First-principles data

La2Pt2Mg in Immm, orthorhombic by HSE06 => incompressibility 83 GPa
Mg2CdZnSe4 in Amm2, orthorhombic by PET-OMAD-S (machine-learned potential) => incompressibility 50 GPa
ordered Hg0.75Zn0.25Se in I-42m, tetragonal by GAM => incompressibility 36 GPa
Y2Rh2Cu in Immm, orthorhombic by PBEsol => incompressibility 121 GPa
NaAg2Cl3 in I4/mmm, tetragonal by PBEsol => incompressibility 45 GPa
BaRhCoP2 in I-4m2, tetragonal by HSE06 => incompressibility 100 GPa
Cs2TeCl4Br2 in I4/mmm by HISS => incompressibility 9 GPa
TaPd6Zn in P4/mmm by MACE-MPA-0 (machine-learned potential) => incompressibility 176 GPa
Cd3In2GaAs3S3 in Cm by MACE-MPA-0 (machine-learned potential) => incompressibility 54 GPa
BaZrCu in P4/nmm, tetragonal by PBEsol => incompressibility 40 GPa
Au2ZnSb in R3m by PBEsol => incompressibility 96 GPa
Ti3Ru3IrRh2Al3 in Imm2, orthorhombic by PET-OMat-S (machine-learned potential) => incompressibility 206 GPa
TlAlPAs in Cc by PBEsol => incompressibility 64 GPa
CrSnO4 in P213, cubic by CHGNet 0.3.0 (machine-learned potential) => incompressibility 27 GPa
AlB2 in P6/mmm, hexagonal by r2SCAN => incompressibility 196 GPa [expt.: bulk modulus = 170 GPa]
Li2TeI6 in P-31m, trigonal by rVV10 => incompressibility 16 GPa
MgYInSiO6 in R3, rhombohedral by LDA => incompressibility 180 GPa
IrCu in Pm-3m, cubic by PBEsol => incompressibility 272 GPa
Zn7S2Se2Te3 in R3m, rhombohedral by PET-OMat-S (machine-learned potential) => incompressibility 51 GPa
Li2Ga2STe3 in C2, monoclinic by PBEsol => incompressibility 33 GPa
RhCo2Al4 in R-3m, rhombohedral by SevenNet-l3i5 (machine-learned potential) => incompressibility 148 GPa
Ca2TeI2 in R-3m, rhombohedral by rVV10 => incompressibility 21 GPa
SrAgSi3 in I4mm, tetragonal by PBEsol => incompressibility 81 GPa
Zr3SSeTe4 in P3m1, trigonal by r2SCAN+rVV10 => incompressibility 30 GPa
Li2GeN2 in I4/mmm, tetragonal by PET-OMat-S (machine-learned potential) => incompressibility 44 GPa
CsPdH3 in P63/mmc, hexagonal by PBEsol => incompressibility 25 GPa
MgLa2TlN in P4/mmm, tetragonal by SevenNet-l3i5 (machine-learned potential) => incompressibility 70 GPa
W2V3 in Fmmm, orthorhombic by MACE-MPA-0 (machine-learned potential) => incompressibility 253 GPa
Bi3O4Br in P4/mmm, tetragonal by PBEsol => incompressibility 67 GPa
ScInSSe in R3m, rhombohedral by MACE-MPA-0 (machine-learned potential) => incompressibility 29 GPa
Ba4N2HI in R-3m, rhombohedral by PBEsol => incompressibility 38 GPa
MgRh5 in P-62m, hexagonal by PBEsol => incompressibility 218 GPa